At the r2SCAN+rVV10 level, KNi2Te3 [P-3m1] shows an EFG tensor eigenvalue Vzz for K of -0.84 ×10²¹ V/m², a potassium electric field gradient (EFG) asymmetry parameter of 0.00, a magnitude of CQ(K) of 1.23 MHz, a highest K NQR frequency of 0.613 MHz, an EFG tensor eigenvalue Vzz for Te of -11.8 ×10²¹ V/m² and a tellurium electric field gradient (EFG) asymmetry parameter of 0.53. At the r2SCAN level, Ca4As2S [I-42d] shows an EFG tensor eigenvalue Vzz for Ca of -1.85 ×10²¹ V/m², a calcium electric field gradient (EFG) asymmetry parameter of 0.10, a magnitude of CQ(Ca) of 1.82 MHz, a highest Ca NQR frequency of 0.390 MHz, an EFG tensor eigenvalue Vzz for As of 4.91 ×10²¹ V/m² and an arsenic electric field gradient (EFG) asymmetry parameter of 0.67. At the r2SCAN level, Ca2Rh2Sn [P4/mbm] shows an EFG tensor eigenvalue Vzz for Ca of -3.65 ×10²¹ V/m², a calcium electric field gradient (EFG) asymmetry parameter of 0.22, a magnitude of CQ(Ca) of 3.60 MHz, a highest Ca NQR frequency of 0.768 MHz, an EFG tensor eigenvalue Vzz for Rh of -2.53 ×10²¹ V/m² and a rhodium electric field gradient (EFG) asymmetry parameter of 0.07. At the r2SCAN level, Ac2LiS6Sb [P2_1/c] shows an EFG tensor eigenvalue Vzz for Li of 0.048 ×10²¹ V/m², a lithium electric field gradient (EFG) asymmetry parameter of 0.82, a magnitude of CQ(Li) of 0.047 MHz, a highest Li NQR frequency of 0.026 MHz, an EFG tensor eigenvalue Vzz for Ac of -11.1 ×10²¹ V/m² and an actinium electric field gradient (EFG) asymmetry parameter of 0.70.